Simulation summary

| Formula | System | Functional | Remark | Segregation energy E_seg relative to the slab center (negative = favorable) [eV per N] |
|---|---|---|---|---|
| free-standing wz-ZnO(0001) (bulk space group P6_3mc, thickness of 7 cation layers) | 2×2 cell, with 2 × (OH⁻ added on the positive face and H⁺ added on the negative face), doped with 2 N for O and 1 O vacancy per 36 Å² cell, dopants in the outermost cation layer at the polarization's positive face | PBEsol on r2SCAN+rVV10 geometries | the same calculation in r2SCAN+rVV10 missed its lab check; unsure, as the film's gap is nearly or fully closed in r2SCAN+rVV10 with the dopants in the middle | -1.791 |
| isolated slab with 6 metal-atom layers built from bulk antipolar Pbca Hf0.5Zr0.5O2 in the (001) orientation | indexed on a 10.0 × 5.2 × 5.1 Å cell, Hf and Zr in alternate planes, bare, doped with 2 N for O and 1 O vacancy per 53 Å² cell, dopants in the outermost cation layer | r2SCAN on r2SCAN+rVV10 geometries | the same calculation in r2SCAN+rVV10 missed its lab check; includes a lasting rearrangement of the host; the doped film is only metastable with the dopants in the middle; includes a lasting rearrangement of the host with the dopants in the middle; includes a rearrangement of a face with the dopants in the middle | -0.451 |
| a free-standing (-111) film of 6 cation layers cut from monoclinic (P21/c) HfO2 | with 2 H2O taken up on each face, doped with 2 N for O and 1 O vacancy per 44 Å² cell, dopants in the outermost cation layer | one-shot HSE06 on r2SCAN+rVV10 orbitals and geometries | the same calculation in r2SCAN+rVV10 missed its lab check | -1.987 |